First-principles data

[r²SCAN+rVV10] Si46N32C26H28 model of a-SiCN:H at 21 at% H, reaction Si-N + HF → Si-F + H-N of one molecule with one Si-N bond, at one 1.77 Å bond picked for a low transition state, with the attacked Si bonded to 1 H and 3 N, and the leaving N to 3 Si at angles of 113° and 116° to the bond, with the molecule beside it, before it reacts (remark: the glass is a bond-switching model): Bader charge of the attacked Si = 2.98 e, Bader charge of the leaving N = -2.24 e, Bader charge of the molecule's F = -0.80 e, Bader charge of the transferred H = 0.66 e